Computed values

When a La dopant on a Hf site complexed with a La dopant on a Hf site in HfO2 (No. 29) is calculated with hybrid DFT (HSE06), the metastable transition level above valence band (0/-1) is 1.13 eV, the metastable transition level below conduction band (0/-1) is 4.95 eV, the metastable transition level above valence band (-1/-2) is 0.90 eV and the metastable transition level below conduction band (-1/-2) is 5.18 eV.
When La on Zr's site next to Sc on Zr's site in monoclinic ZrO2 (P21/c) is calculated with hybrid DFT (HSE06) (remark: the host may rearrange around La_Zr–Sc_Zr(0)), the metastable transition level above valence band (0/-1) is 1.57 eV and the metastable transition level below conduction band (0/-1) is 3.64 eV.